A15 Mo₃Ge (No. 223), copper replacing germanium, 1 of 8 replaced by DFT-r2SCAN (remark: doubtful) => energy of substitution 0.74 eV